Q: What does r²SCAN, from the Fermi surface give for Bi2O2(BO3) [Cmc21]?
A: The mean plasma frequency is 2.18 eV.

Q: What does r²SCAN+rVV10, from the Fermi surface give for Li4Ag4Sn [I4/mmm]?
A: The mean plasma frequency is 5.66 eV.